Calculated properties

| formula | space group | case | method | remark | ¹¹⁵In isotropic hyperfine constant [MHz] | anisotropic ¹¹⁵In hyperfine interaction constant b (A∥ = a + 2b) [MHz] |
|---|---|---|---|---|---|---|
| bixbyite In2O3 | #206 | nitrogen–nitrogen complex (N_O–N_O), charge +3, spin 1/2, about C1 symmetry, nucleus: In with 5 O at 2.09 to 2.20 Å and 1 N at 2.45 Å, 2.45 Å from the atom with the most spin | PBEsol on HSE06 geometries | the isotropic part lacks core polarization | 174 | 18.9 |
| GaInO4Zn | #10 | zinc–zinc complex (Zn_Ga–Zn_Ga), Ga and Zn ordered in rows, charge 0, spin 1, about C2h symmetry, nucleus: In with 6 O at 2.16 to 2.21 Å, 3.27 Å from the atom with the most spin, mean of 2 alike | HSE | the isotropic part lacks core polarization | -8.07 | -0.05 |